Computed values

ScGa2AlN4 in P-42m | SevenNet-l3i5 (machine-learned potential) | elastic constant C44: 99.93 GPa
Co2Cu3Ni3 in P4mm, No. 99 | SevenNet-0 (machine-learned potential) | elastic constant C44: 64.98 GPa | Poisson's ratio (Hill average): 0.371 | longitudinal speed of sound in a polycrystal: 5.203 km/s | transverse speed of sound in a polycrystal: 2.353 km/s | elastic Debye temperature: 353.6 K
ordered Na0.5Li0.5H in P4/mmm, No. 123 | PET-OMAD-S+D3(BJ) (machine-learned potential) | elastic constant C44: 26.03 GPa | Poisson's ratio (Hill average): 0.140 | longitudinal speed of sound in a polycrystal: 7.219 km/s | transverse speed of sound in a polycrystal: 4.673 km/s | elastic Debye temperature: 703.4 K
Nb2Ni8TaTi in R3m, No. 160 | PET-OMat-S (machine-learned potential) | elastic constant C44: 80.85 GPa | Poisson's ratio (Hill average): 0.307 | longitudinal speed of sound in a polycrystal: 5.729 km/s | transverse speed of sound in a polycrystal: 3.025 km/s | elastic Debye temperature: 429.8 K